First-principles data

Compound, Symmetry, Case, Theory, Result, observed
tetragonal Sr₃Hf₂SnO₉, P4/mmm, -, r2SCAN, volumetric mass density 7.124 g/cm3; average nearest-neighbor distance 2.210 Å; cell parameter a 4.099 Å; length of lattice vector c 12.24 Å; average of the 6 shortest interatomic distances from the Hf site 2.049 Å, -
tetragonal IrCu₂, I4/mmm, -, PBEsol, volumetric mass density 14.22 g/cm3; average nearest-neighbor distance 2.557 Å; cell parameter a 2.622 Å; length of lattice vector c 10.85 Å; average of the 12 shortest interatomic distances from the Ir site 2.622 Å, -
InGa3N4, Pm-3m, -, PBEsol, volumetric mass density 7.648 g/cm3; average nearest-neighbor distance 2.177 Å; cell parameter a 4.353 Å; average of the 6 shortest interatomic distances from the Ga site 2.177 Å, -
orthorhombic RhAl₇, Pmmm, -, PBEsol, volumetric mass density 3.979 g/cm3; average nearest-neighbor distance 2.684 Å; cell parameter a 2.863 Å; unit cell dimension b 3.830 Å; length of lattice vector c 11.10 Å; average of the 12 shortest interatomic distances from the Rh site 2.729 Å, -
cubic RbCl, Pm-3m, (110)-plane biaxial strain: +2.4%, PBEsol, volumetric mass density 3.318 g/cm3; average nearest-neighbor distance 3.355 Å; min. Rb–1NN distance 3.355 Å; longest Rb–neighbour distance in the first coordination sphere 3.448 Å; lattice strain perpendicular to the (110) planes -1.768 %, "unstrained RbCl (cubic, Fm-3m): density = 2800 kg/m³, or 2.8 g/cm³ (298 K)"
cubic MgLa₄P₄O, P-43m, -, PBEsol, volumetric mass density 5.019 g/cm3; average nearest-neighbor distance 2.400 Å; cell parameter a 6.199 Å; average distance from the La site to the atoms in its nearest-neighbour shell 2.337 Å, -
trigonal Zr₃Se₄Te₂, P-3m1, -, rev-vdW-DF2, volumetric mass density 5.841 g/cm3; average nearest-neighbor distance 2.760 Å; cell parameter a 3.809 Å; length of lattice vector c 19.11 Å; average of the 6 shortest interatomic distances from the Zr site 2.761 Å, -
Cu2TaNbO6, R3, -, PBE, volumetric mass density 7.300 g/cm3; average nearest-neighbor distance 2.005 Å; cell parameter a 5.222 Å; length of lattice vector c 14.36 Å; average of the 6 shortest interatomic distances from the Cu site 2.448 Å, -
orthorhombic In₂GaSb₂As, Imm2, -, PBEsol, volumetric mass density 5.638 g/cm3; average nearest-neighbor distance 2.612 Å; cell parameter a 4.401 Å; unit cell dimension b 13.27 Å; length of lattice vector c 6.230 Å; average of the 4 shortest interatomic distances from the Sb site 2.762 Å, -
orthorhombic AlBAs₂, Pmm2, -, r2SCAN+D3(BJ), volumetric mass density 3.525 g/cm3; average nearest-neighbor distance 2.062 Å; cell parameter a 3.634 Å; unit cell dimension b 7.424 Å; length of lattice vector c 13.11 Å; average distance from the As site to the atoms in its nearest-neighbour shell 2.058 Å, -
tetragonal Ge₂CoZnS₄, P4/mmm, -, PBEsol, volumetric mass density 3.798 g/cm3; average nearest-neighbor distance 2.283 Å; cell parameter a 4.359 Å; length of lattice vector c 9.155 Å; average of the 8 shortest interatomic distances from the Ge site 2.939 Å, -
monoclinic Li₂Na₃Ag₃Se₄, Cm, -, PBE, volumetric mass density 4.132 g/cm3; average nearest-neighbor distance 2.681 Å; cell parameter a 15.39 Å; unit cell dimension b 4.310 Å; length of lattice vector c 9.258 Å; conventional unit cell angle β 109.0 °, -
rhombohedral HfSi₆C₄Ge₃, R3m, -, PBE, volumetric mass density 4.901 g/cm3; average nearest-neighbor distance 2.076 Å; cell parameter a 3.089 Å; length of lattice vector c 75.40 Å; average of the 10 shortest interatomic distances from the Hf site 2.981 Å, -
tetragonal Co₁₂ZnAl₃, P4/mmm, -, PBE, volumetric mass density 7.742 g/cm3; average nearest-neighbor distance 2.525 Å; cell parameter a 3.578 Å; length of lattice vector c 14.30 Å; average of the 12 shortest interatomic distances from the Co site 2.529 Å, -
trigonal InGaAlP₃, P3m1, -, r2SCAN, volumetric mass density 3.816 g/cm3; average nearest-neighbor distance 2.390 Å; cell parameter a 3.961 Å; length of lattice vector c 9.749 Å; average of the 4 shortest interatomic distances from the P site 2.431 Å, -
trigonal Zr₂MoN₃, P-3m1, -, PBEsol, volumetric mass density 7.981 g/cm3; average nearest-neighbor distance 2.218 Å; cell parameter a 3.182 Å; length of lattice vector c 7.603 Å; average of the 6 shortest interatomic distances from the Zr site 2.254 Å, -